CoCrTe2 (P2_1/c, No. 14) | r2SCAN+rVV10 | calculated band gap with SOC: 0.00 eV
MgPtZn2 (Fm-3m, No. 225) | r2SCAN | calculated band gap with SOC: 0.00 eV
WCrB2 (Amm2) | r2SCAN | calculated band gap with SOC: 0.00 eV
Ir8Cu (I4/mmm, No. 139) | r2SCAN | calculated band gap with SOC: 0.00 eV
K2AcRu2O7 (I4/mmm, No. 139) | r2SCAN | calculated band gap with SOC: 0.00 eV
Ta2Ir2In (P4/mbm, No. 127) | r2SCAN | calculated band gap with SOC: 0.00 eV
CuInCr4Te8 (F-43m, No. 216) | r2SCAN+rVV10 | calculated band gap with SOC: 0.00 eV
NbMn2Pt (P4/mmm, No. 123) | r2SCAN | calculated band gap with SOC: 0.00 eV